First-principles data

LDA predicts that Ag₂Bi₂Se₃S (space group No. 44) has an E_form of -0.21 eV per atom.
r2SCAN gives intermetallic WCoIr (space group No. 74) (remark: doubtful: it includes the strain energy of another functional's geometry) an E_form of 0.10 eV per atom.
PW91 predicts that K₂NaMoF₆ (potassium sodium molybdenum fluoride) (space group No. 225) (remark: doubtful: it includes the strain energy of another functional's geometry) has an E_form of -2.82 eV per atom.
PBE+U predicts that Li₂FeSi₂O₆ (space group No. 15) has an E_form of -2.72 eV per atom.